F-substituted bixbyite In2O3(111) (initially bare, 1.7 O nm⁻² replaced, 2 F for each) (1.78 nm² cell) was studied in r2SCAN+rVV10 (remark: from a provisional projection), where its ICOHP(F-In), mean for added F bonded to 2 In equals -2.94 eV and its mean ICOBI per F–In bond, added F with 2 In neighbors equals 0.31. Within r2SCAN+rVV10, HF-treated amorphous InGaZnO4 (bare before treatment, 1.7 HF/nm² adsorbed) (1.16 nm² cell) (remark: a rebuilt layer, which a real surface needn't reach; from a provisional projection; one patch of a glass that a learned potential made) is found to have a mean F-In ICOHP (added F bonded to 1 Ga, 1 In and 1 Zn, with at least one of those over 0.6 Å above it) of -2.85 eV, a mean F-In bond order ICOBI (added F bonded to 1 Ga, 1 In and 1 Zn, with at least one of those over 0.6 Å above it) of 0.27, a mean F-Zn ICOHP (added F bonded to 1 Ga, 1 In and 1 Zn, with at least one of those over 0.6 Å above it) of -0.77 eV, a mean F-Zn bond order ICOBI (added F bonded to 1 Ga, 1 In and 1 Zn, with at least one of those over 0.6 Å above it) of 0.08, a mean F-Ga ICOHP (added F bonded to 1 Ga, 1 In and 1 Zn, with at least one of those over 0.6 Å above it) of -2.90 eV and a mean F-Ga bond order ICOBI (added F bonded to 1 Ga, 1 In and 1 Zn, with at least one of those over 0.6 Å above it) of 0.26.